{"compound": "WMoSTe3", "space_group": "P3m1, #156", "system": "Se_{Te} center (site 1 of 3), 1 in 12", "method": "MACE-MPA-0 (machine-learned potential)", "remark": "doubtful: it includes the strain energy of another functional's geometry", "substitutional energy [eV]": -0.63}
{"compound": "Ti2NbN3 (titanium niobium nitride)", "space_group": "P-1, #2", "system": "v_{Ti}^× center (site 1 of 2), 24-atom cell, from the pure elements", "method": "r2SCAN meta-GGA", "remark": "doubtful: it includes the strain energy of another functional's geometry", "formation enthalpy [eV]": 2.67}
{"compound": "intermetallic Hf2Ta3(110)", "space_group": "C2/m, #12", "system": "8.8 Å film", "method": "MS2", "vacuum work function [eV]": 4.09}
{"compound": "YSc2N3 (yttrium scandium nitride)", "space_group": "P-3m1, #164", "method": "PET-MAD-S 1.6 (machine-learned potential)", "remark": "without LO-TO splitting", "highest optical phonon frequency at Γ [cm-1]": 635}
{"compound": "alpha-Ga2O3(0001)", "space_group": "R-3c, #167", "system": "4.5 Å film", "method": "HSE06@PBE", "calculated bandgap energy [eV]": 4.11, "observed": "bulk Ga2O3 (α, corundum, R-3c): band gap = 5.1 eV"}
{"compound": "InGaSe2", "space_group": "R3m", "system": "sheet, 4 layers", "method": "PBE+D3(BJ)", "average nearest-neighbor distance ⟨dNN⟩ [Å]": 2.573, "vertical height h between the lowest and highest atoms [Å]": 29.56, "average layer spacing d_avg [Å]": 8.146}
{"compound": "Si3N4", "system": "thin film exposing the (0001) face, about 7 Å thick", "method": "DFT (PBEsol)", "EA [eV]": 3.92}
{"compound": "TaNbC", "space_group": "P3m1", "system": "B substituting for C, 1 in 9", "method": "AM05", "remark": "doubtful: it includes the strain energy of another functional's geometry", "substitutional energy [eV]": 0.71}
{"compound": "hausmannite (Mn3O4)", "method": "r²SCAN+rVV10", "remark": "not the ground state", "largest local spin magnetic moment μ_spin [μB]": 3.972, "observed": "ordered moment = 3.25 μB (hausmannite, for Mn, 4.7 K, octahedral B' site)"}
{"compound": "Rh3Co2Al5", "space_group": "C2/m", "system": "(100) surface, 18.0 Å film", "method": "DFT (PBE)", "average DOS within approximately ±0.2 eV of the Fermi level [states/eV per atom]": 0.400}
{"compound": "β-TaNO", "space_group": "P21/c", "system": "(010) surface, 7.6 Å film", "method": "WC", "VBM depth below vacuum [eV]": 3.30}
{"compound": "CdScInO4", "space_group": "R3m", "system": "(11-20) surface, 7.0 Å film", "method": "r2SCAN meta-GGA", "VBM depth below vacuum [eV]": 5.81}